Computed values

We ran ωB97M-V//ωB97X-D3(BJ) on gaseous MoCl2Br2⁻ (anion of: dibromodichloromolybdenum) and found that its GS spin multiplicity is 4.
We ran ωB97M-V//ωB97X-D3(BJ) on gaseous SiN⁺ (cation of: silicon mononitride) and found that its GS spin multiplicity is 3.
We ran ωB97M-V//ωB97X-D3(BJ) on gaseous MnI(CO)3⁺ (cation of: tricarbonyliodomanganese) and found that its GS spin multiplicity is 6.
When gaseous Ph⁻ (anion of: phenyl radical) is calculated with ωB97M-V//ωB97X-D3(BJ), the GS spin multiplicity is 1.
When gaseous Pt(CH2)(CH3)2Cp is calculated with ωB97M-V//ωB97X-D3(BJ), the GS spin multiplicity is 2.
When gaseous Ti(NH2)(NMe2)2⁻ (anion of: amidobis(dimethylamido)titanium) is calculated with ωB97M-V//ωB97X-D3(BJ) (remark: a ground state's spin is unsure; the ion is at best metastable), the GS spin multiplicity is 3.
We ran ωB97M-V//PBE0-D3(BJ) on gaseous Hf(NMe2)3 and found that its multiplicity of the most stable spin state is 2.
We ran ωB97M-V//ωB97X-D3(BJ) on gaseous TiMeCl⁺ (cation of: chloro(methyl)titanium) and found that its GS spin multiplicity is 2.
When gaseous Ge(iPrCp)2 is calculated with ωB97M-V//PBE0-D3(BJ), the multiplicity of the most stable spin state is 1.
When gaseous CoBr3⁺ (rearranged, cation of: cobalt tribromide) is calculated with ωB97M-V//ωB97X-D3(BJ), the GS spin multiplicity is 4.
We ran ωB97M-V//PBE0-D3(BJ) on gaseous CF and found that its multiplicity of the most stable spin state is 2.
We ran ωB97M-V//ωB97X-D3(BJ) on gaseous Zr(NMe2)(OH) (name: (dimethylamido)(hydroxo)zirconium) (remark: a ground state's spin is unsure; spin-contaminated) and found that its GS spin multiplicity is 1.
When gaseous AlHPh⁻ (anion of: hydrido(phenyl)aluminium) is calculated with ωB97M-V//ωB97X-D3(BJ), the GS spin multiplicity is 1.
We ran ωB97M-V//ωB97X-D3(BJ) on gaseous Fe(CO)3(OH2) (name: aquatricarbonyliron) and found that its GS spin multiplicity is 3.
When gaseous Mo(PMe3)2⁻ (anion of: bis(trimethylphosphine)molybdenum) is calculated with ωB97M-V//ωB97X-D3(BJ) (remark: a ground state's spin is unsure; more diffuse functions might bind the anion more; the ion is at best metastable), the GS spin multiplicity is 6.
When gaseous RuI3 (name: ruthenium triiodide) is calculated with ωB97M-V//ωB97X-D3(BJ), the GS spin multiplicity is 4.
We ran ωB97M-V//ωB97X-D3(BJ) on gaseous Ta(OH)4⁻ (anion of: tetrahydroxotantalum) and found that its GS spin multiplicity is 1.
We ran ωB97M-V//ωB97X-D3(BJ) on gaseous W(OH)⁻ (anion of: hydroxotungsten) and found that its GS spin multiplicity is 5.
When gaseous Mo(CO)(PF3) (name: carbonyl(trifluorophosphine)molybdenum) is calculated with ωB97M-V//ωB97X-D3(BJ) (remark: a ground state's spin is unsure), the GS spin multiplicity is 3.
We ran ωB97M-V//ωB97X-D3(BJ) on gaseous NiO(OH)⁺ (cation of: hydroxooxonickel) (remark: a ground state's spin is unsure) and found that its GS spin multiplicity is 5.
We ran ωB97M-V//ωB97X-D3(BJ) on gaseous Ta(NMe2) (name: (dimethylamido)tantalum) and found that its GS spin multiplicity is 3.
When gaseous FeBr2(CO)2⁻ (anion of: dibromodicarbonyliron) is calculated with ωB97M-V//ωB97X-D3(BJ), the GS spin multiplicity is 4.
When gaseous RuClBr2⁻ (anion of: dibromochlororuthenium) is calculated with ωB97M-V//ωB97X-D3(BJ), the GS spin multiplicity is 5.
We ran ωB97M-V//ωB97X-D3(BJ) on gaseous AlHF⁻ (anion of: fluorohydridoaluminium) and found that its GS spin multiplicity is 1.